DFT results

DD-PBE0 on HSE06 geometries gives B on Si's site next to a vacancy of Si in zinc-blende SiGe in F-43m (an ordered alloy, charge 0, spin 1/2, about Cs symmetry, nucleus: Ge with 3 Si at 2.40 to 2.41 Å, with the most spin) (remark: the isotropic part lacks core polarization) an a_iso(⁷³Ge) of -148 MHz and a uniaxial part (A∥ − A_iso)/2 of the Ge-73 hyperfine tensor of -16.2 MHz.